Calculated properties

We ran PET-OMat-S (machine-learned potential) on Ti₄NiZn (P4/mmm) and found that its GH is 48.82 GPa, its VRH Young's modulus is 128.6 GPa, its elastic constant C11 is 181.8 GPa, its elastic constant C12 is 72.09 GPa, its elastic constant C13 is 104.5 GPa and its elastic constant C33 is 130.7 GPa.